First-principles data

Task: estimate the ωB97M-V//PBE0-D3(BJ) result for the gas-phase reaction IrCp(CO)(PEt3) → IrCp(CO) + PEt3 (remark: not checked against measurements; a ground state's spin is unsure).
Answer: bond dissociation enthalpy at 298 K 308.3 kJ/mol, Gibbs energy of reaction at 298 K and 1 bar 247 kJ/mol, Gibbs energy of reaction at 500 K and 1 bar 203 kJ/mol and Gibbs energy of reaction at 700 K and 1 bar 160 kJ/mol

Task: estimate the LDA + Kubo-Greenwood on PBEsol geometries result for randomly placed Si atoms on Ta sites in TaN (Fm-3m) (5.8 per 100 lattice sites, or 12% of the Ta sites, atoms at rest, averaged over directions) (remark: not checked against measurements; the perfect host distorts too; part may come from the host's own distortion; many defects may have changed form on relaxing).
Answer: residual resistivity 120 μΩ cm and residual resistivity per defect concentration 21 μΩ cm per % of sites

Task: estimate the r2SCAN+rVV10 result for Hf-site La at the (011) head-to-tail 90° domain boundary in ferroelectric Pca21 HfO₂ (twin law (a,c,b) exchanging the b and c axes, defect in the -1 charge state at (0.5, 0.5, 0) of the nonpolar parent structure, one every 74 Å² of wall, wall migration path keeping each O in its own cation tetrahedron) (remark: not checked against measurements).
Answer: barrier for the same area of wall without the defect 0.069 eV

Task: estimate the PBE0-D3(BJ)/SMD//B3LYP-D4 result for the rupture of the Si(OH)-Si backbond by OH⁻ in an aqueous medium at a dimer of Si(100) modeled as a Si9 cage with H termination (associative pathway, 3 additional explicit waters, etchant concentration 1 mol/L) (remark: this method missed its lab check).
Answer: Gibbs energy of the reactant complex relative to the separated reactants (25 °C) -19.6 kJ/mol, Gibbs energy of the first transition state relative to the separated reactants (Si-O forms and H transfer, 25 °C) 40.2 kJ/mol, Gibbs energy of the first intermediate relative to the separated reactants (adduct, 25 °C) 10.4 kJ/mol, Gibbs energy of the second transition state relative to the separated reactants (Si-Si breaks, 25 °C) 15.1 kJ/mol, Gibbs energy of the second intermediate relative to the separated reactants (with the bond broken and a new group on the center, 25 °C) -7.1 kJ/mol and Gibbs energy of the third transition state relative to the separated reactants (H transfer, 25 °C) 1.3 kJ/mol

Task: estimate the B3LYP-D4/C-PCM result for Si-Si bond cleavage in Si(SiH₃)₂(OH)-SiH₃ (a cluster model of silicon) by HCl in aqueous solution (explicit solvation by 3 extra waters, 1 molar etchant in preassociated form, direct channel, not via an adduct) (remark: this method missed its lab check).
Answer: Gibbs energy rise at 25 °C (between the two points that set ωB97M-V's barrier) 134.1 kJ/mol

Task: estimate the one-shot HSE06 on r2SCAN+rVV10 orbitals and geometries result for a free-standing (100) slab of polar orthorhombic (Pca21) Hf₀.₅Zr₀.₅O₂ with 6 cation layers (c is the polar axis, cation planes alternate between Hf and Zr, in-plane strain -3% (biaxial), nothing adsorbed) (remark: not checked against measurements; the k-mesh can miss a band edge).
Answer: ionisation energy (polarization's positive face) 8.45 eV, ionisation energy (polarization's negative face) 8.63 eV, electron affinity (polarization's positive face) 3.16 eV, electron affinity (polarization's negative face) 3.34 eV and calculated band gap (counting any surface states) 5.29 eV

Task: estimate the r2SCAN+rVV10 result for a Cl atom (bonded to Ta) of intact adsorbed TaCl5 on adsorbate-free Mo (110) facet (surface concentration Γ = 0.89 nm⁻²) (remark: at best metastable, as a reacted form is lower).
Answer: bond length Cl-Ta 2.39 Å and height above the adsorbate-free surface's top heavy atom 4.7 Å

Task: estimate the ωB97M-V//ωB97X-D3(BJ) result for gaseous WF3 (name: tungsten trifluoride) (remark: a ground state's spin is unsure).
Answer: ground-state spin multiplicity 4

Q: What does LAK give for Sc₅Sn₃ (P6₃/mcm, #193) (relaxed using the r2SCAN functional)?
A: The ballistic conductance per area (across the (0001) plane) is 0.218 ×10¹⁵ S/m², the ballistic conductance per area (across the (10-10) plane) is 0.208 ×10¹⁵ S/m², the ballistic conductance per area (across the (11-20) plane) is 0.207 ×10¹⁵ S/m² and the ballistic conductance per area (across the (10-11) plane) is 0.218 ×10¹⁵ S/m².

Q: What does RPBE//rev-vdW-DF2 give for SiHCH₃* → SiCH₃* + H* on the Si-terminated NiSi₂(111) surface?
A: The activation barrier from the adsorbed reactant is 0.37 eV.

Task: estimate the CCSD(T)//ωB97X-D3(BJ) result for the splitting of MnBr(g) into atomic manganese and atomic bromine (remark: not checked against measurements; includes a large, rough spin-orbit shift).
Answer: bond dissociation energy at 0 K 2.87 eV

Task: estimate the r2SCAN+rVV10 result for single Bi atom on suspended single-layer 1T-TiS₂ with one V_S in the top face (at the top of the penetration barrier).
Answer: deformation energy of the sheet 4.39 eV

Task: estimate the ωB97X-D3(BJ) result for gaseous CrF (name: chromium monofluoride).
Answer: zero-point energy 0.039 eV and harmonic wavenumber 630 cm-1

Q: What does r2SCAN on r2SCAN+rVV10 geometries give for an F atom (bonded to Hf; accepting an H bond from N; one of 2 alike) of intact adsorbed HfF4 on (0001) face of beta-Si₃N₄ bearing 6.0 NH₂ and 6.0 NH species per square nanometre (surface concentration Γ = 0.67 nm⁻²)?
A: The Bader charge of F (ground state) is -0.73 e, the Bader charge of F (with the core hole, counting its charge) is 0.03 e and the adsorbate's gain of Bader electrons with the core hole (which overstates the charge transfer) is 0.11.

Task: estimate the ωB97M(2)//PBE0-D3(BJ) result for the gas-phase reaction MoOBr3 + SiH4 → Mo(O)HBr2 + SiH3Br (remark: not checked against measurements).
Answer: activation enthalpy at 298 K (one step, from separated reactants) 57.5 kJ/mol

Q: What does PBE0-D3(BJ)/SMD//B3LYP-D4 with 12 explicit outer waters give for the aqueous half-reaction [Cu(C2H3N3)2(H2O)3]²⁺ + e⁻ ⇌ [Cu(C2H3N3)2(H2O)]⁺ + 2 H2O (ligand, in any protonation state: 1,2,4-triazole) (remark: the method's mean absolute error on like measurements is 0.19 V)?
A: The standard reduction potential vs SHE is 0.39 V.